DFT results

compound & symmetry & system & functional & lowest optical-branch frequency at the BZ center (negative for an imaginary mode) [1/cm] \\
\hline
cubic BaTiO3 & Pm-3m & -2% biaxial strain in the (001) plane & PBE & -281.1 \\